ordered Mg0.5Zn0.5O (C2/m, no. 12), neutral zinc vacancy defect (site 1 of 2), 24-atom cell
functional: r2SCAN
net spin moment of the cell: 2 μB
largest spin moment on one atom: 0.230 μB

ordered CuIn0.5Al1.5 (Fmm2, no. 42)
functional: WC
remark: doubtful: it includes the strain energy of another functional's geometry
energy of formation: -0.1 eV per atom

GeN4Si2 (P1, no. 1), neutral native germanium interstitial, 28-atom cell, from the pure elements
functional: PBEsol
defect formation energy: 4.3 eV

(010)-oriented PbSSnTe surface (Cm, no. 8), 6.6 Å film
functional: HSE06
electron affinity: 3.9 eV

NaAlGe (P4/nmm)
functional: MS2
theoretical band gap: 0.0 eV

fcc Ca (Fm-3m)
functional: PBE
bulk modulus: 17 GPa
measured: bulk modulus = 17.2 GPa

B2 ScAg (Pm-3m), (110) surface, 14.4 Å film
functional: PBE
density of states within about 0.2 eV of the Fermi level: 1.012 states/eV per atom

beta-tin-type InSb (I-4m2), (100) surface, 17.9 Å film
functional: r2SCAN
work function: 4.3 eV
measured: InSb (F-43m): work function = 4.77 eV (300 K, photoelectric emission)